Crystal & Space group & System & Functional & Remark & Result \\
\hline
ringwoodite (dimagnesium silicate) & - & Ta$_{Mg}$, 1 in 8 & PBEsol+SOC & - & net magnetic moment of the simulation cell (spin only) 0.927 Bohr magnetons; highest spin moment of any atom 0.606 Bohr magnetons; maximum on-site orbital magnetic moment (absolute value) 0.065 Bohr magnetons \\
Mg$_2$GaBiN$_4$ & Pmc2$_1$, No. 26 & - & hybrid DFT (HSE06) & doubtful & direction-averaged hole mass m$_h$ (harmonic mean) 0.847 m_0 \\
RuRhAl$_{12}$ & Amm2, No. 38 & neutral Rh$_{Al}$ (next to 10 Al and 1 Ru), 28-atom cell & DFT (r2SCAN) & - & density of electronic states g(E) within roughly 0.4 eV on either side of the Fermi level 0.272 states/eV per atom \\
VFeGa & I4mm, No. 107 & - & MACE-MPA-0 (machine-learned potential) & - & lowest optical phonon frequency at Γ (imaginary shown as negative) 152.1 cm-1 \\
LaRh2CoGa4 & R-3m & (11-20) surface, 8.3 Å film & DFT (PBEsol) & - & E$_{vac}$ − E$_F$ 4.2 eV \\
Zr3In & - & (0001) film, about 10 Å thick, with Pb for the outermost In & hybrid DFT (HSE06) & - & density of electronic states g(E) within roughly 0.2 eV on either side of the Fermi level 0.998 states/eV per atom \\
Lu$_2$Te$_3$ (lutetium sesquitelluride) & R$\bar{3}$, No. 148 & (11$\bar{2}$0) slab, 14.6 Å film & DFT (r2SCAN) & - & EA 4.5 eV \\
NaAlSe2 & C2/m & (001) surface, 16.9 Å film & DFT (PBEsol) & - & surface energy per unit area 0.5 J m⁻² \\